Calculated properties

Within r2SCAN, TaPd2 (Immm) (-2.25% biaxial strain in the (100) plane) is found to have a lowest zone-centre optic mode frequency (negative when imaginary) of 122.2 cm^-1. zinc-blende BeS (F-43m, No. 216) ((110) biaxial strain, ε = +1%) was studied in PBEsol, where its lowest zone-centre optic mode frequency (negative when imaginary) equals 556.6 cm^-1, its mean phonon thermal conductivity κph at a temperature of 300 K equals 161.3 W/(m K) and its mean phonon thermal conductivity κph at 300 K, excluding phonon-isotope scattering equals 175.5 W/(m K). Within PET-OMat-S (machine-learned potential), Y10PN (P2/m, No. 10) ((001) biaxial strain, ε = +2%) is found to have a lowest zone-centre optic mode frequency (negative when imaginary) of 36.06 cm^-1. Within PBEsol, Pd2AgAl (P4/mmm) is found to have a lowest zone-centre optic mode frequency (negative when imaginary) of 106.3 cm^-1, an e-ph resistivity at 300 K (I ∥ ab) of 5.090 μΩ-cm, a c-axis resistivity due to electron-phonon scattering at 300 K of 3.552 μΩ-cm, a λep of 0.177 and an electronic MFP λe (T = 300 K) of 26.48 nm.